DFT results

r²SCAN+rVV10 run on orthorhombic SnAu2S3 (space group #36) finished: spontaneous polarization = 29.2 μC/cm2, switching energy barrier ΔE (upper limit) = 52.2 meV atom⁻¹, polar well depth ΔE per atom (upper bound) = 52.2 meV atom⁻¹, ideal polarisation reversal field (upper limit) = 20.5 MV/cm, energy difference ΔE (non-polar reference minus polar structure) = 52.2 meV atom⁻¹